r2SCAN meta-GGA predicts that NiVSe2 in P2_1/m, #11 has a net magnetization of 0.3 μ_B/atom.

r2SCAN meta-GGA predicts that Mn2CoGaC in P4/mmm, #123 has a net magnetization of 1.5 μ_B/atom.

r2SCAN meta-GGA gives Y5N in R-3m, #166 a net magnetization of 0.1 μ_B/atom.

r2SCAN+U predicts that CeCoF6 in R-3m, #166 has a net magnetization of 0.0 μ_B/atom.